Calculated properties

According to a mean-field microkinetic model on r2SCAN+rVV10//rev-vdW-DF2 (worse than guessing on published processes), thermal ALD of TiN on N/Ti-terminated TiN(100) from Ti(N(CH3)2)2Cl2, then N2H4 (doses: 10 Pa for 2 s then 100 Pa for 10 s, with 5 s purges) (remark: this model missed its lab check; the model lacks some of a nitride's states, so a lack of growth may be false; growth from the precursor alone may be false; the model has no sink for the precursor's carbon, so any that stays limits growth; no growth of TiN; that may be false, as this functional puts deposition too far uphill) has a net areal density of N atoms added per cycle at 100 °C of 0.00 atoms/nm², a net areal density of Ti atoms added per cycle at 100 °C of 0.00 atoms/nm², a net areal density of N atoms added per cycle at 200 °C of 0.00 atoms/nm², a net areal density of Ti atoms added per cycle at 200 °C of 0.00 atoms/nm², a net areal density of N atoms added per cycle at 300 °C of 0.00 atoms/nm² and a net areal density of Ti atoms added per cycle at 300 °C of 0.00 atoms/nm².